First-principles data

* fluorinated m-HfO2(-111), F areal density 18.3 × 10¹⁴ cm⁻², top Hf atom (originally bonded to 6 F; already out on the surface, 6.3 Å from its lattice site) carrying 1 PEt3, in a rebuilt form of the surface, 1.31 nm² cell: r2SCAN+rVV10 (remark: the surface has many rebuilt forms, and lower ones may exist; the surface is metastable, as it has a lower form) q_Bader(Hf) 2.77 e, total net charge on the ligands (Bader) 0.26 e, distance the Hf atom is displaced outwards -0.12 Å, shortest Hf–surface bond length 2.07 Å, number of surface atoms still bonded to the Hf atom 3
* amorphous HfOF2, top Hf atom (originally bonded to 6 F) carrying 3 H (the surface has 3 F fewer), 1.39 nm² cell: r2SCAN+rVV10 (remark: one site of one small amorphous model) q_Bader(Hf) 2.57 e, total net charge on the ligands (Bader) -1.64 e, distance the Hf atom is displaced outwards -0.20 Å, shortest Hf–surface bond length 2.12 Å, number of surface atoms still bonded to the Hf atom 3